First-principles data

[rev-vdW-DF2] otherwise H-passivated Si(001)-(2×1) surface, band of the symmetric Si-H stretch of SiH2 bonded to two Si (one mode per cell) at the reacting site after the step Si2H6(g) → Si2H5* + H* (at the two atoms of one dimer (bare Si and bare Si)), cell area 2.4 nm² (remark: not checked against measurements; the product may have lower forms): IIR per cell (E ⊥ surface) = 1.6 km/mol
[r2SCAN+rVV10] NH2-terminated α-cristobalite SiO2(101) (4.9 NH2/nm²), band of the N-C stretch of CH2 bonded to C and N (mixed with the N-C stretch of CH3 bonded to N; skeletal bend at Hf bonded to five N; 2 modes per cell) at the reacting site after the step N-H* + Hf(NEtMe)4 → N-Hf(NEtMe)3* + HNEtMe, cell area 1.6 nm² (remark: not checked against measurements; one of several forms of this termination; the product may have lower forms): IIR per cell (E ⊥ surface) = 40 km/mol